Calculated properties

With HSE06, we obtain for Ga-on-As substitution close to the Al₂O₃/In₀.₅Ga₀.₅As(110) heterointerface (d = 3.1 Å from interface 1 on the In₀.₅Ga₀.₅As side, upper In₀.₅Ga₀.₅As (110) face contacting Al₂O₃, 2×Ga + 2×In coordination) (remark: one site in one model; shallow levels aren't counted) a stable charge state q for EF anywhere in the In₀.₅Ga₀.₅As band gap of 0.00 e.